Computed values

- interstitial H near the interface of pseudomorphic Si on Si0.75Ge0.25(001), 8.2 Å into the Si0.75Ge0.25 from interface 1, bonded to 2 Si at charge +1, bonded to 1 Si at charge -1: HISS (remark: one site in one model; shallow levels aren't counted) equilibrium trap charge state with the Fermi level at E$_v$ of Si$_{0.75}$Ge$_{0.25}$ 1 e, charge state with the lowest formation energy for E$_F$ at the CBM of Si$_{0.75}$Ge$_{0.25}$ -1 e
- an O vacancy with added F near the interface of HfO2/SiO2 on Si0.75Ge0.25(001) strained to Si, 0.1 Å into the amorphous SiO2 from interface 1, the upper (001) face of Si0.75Ge0.25 against SiO2: HISS (remark: one site in one model; shallow levels aren't counted) equilibrium trap charge state with the Fermi level at E$_v$ of Si$_{0.75}$Ge$_{0.25}$ 1 e, charge state with the lowest formation energy for E$_F$ at the CBM of Si$_{0.75}$Ge$_{0.25}$ -1 e
- a Si dangling bond (backed by three O) near the interface of SiO2 on Si0.75Ge0.25(110) strained to Si, 4.3 Å into the amorphous SiO2 from interface 2: DFT-r2SCAN (remark: one site in one model; shallow levels aren't counted) equilibrium trap charge state with the Fermi level at E$_v$ of Si$_{0.75}$Ge$_{0.25}$ 1 e, charge state with the lowest formation energy for E$_F$ at the CBM of Si$_{0.75}$Ge$_{0.25}$ 0.00 e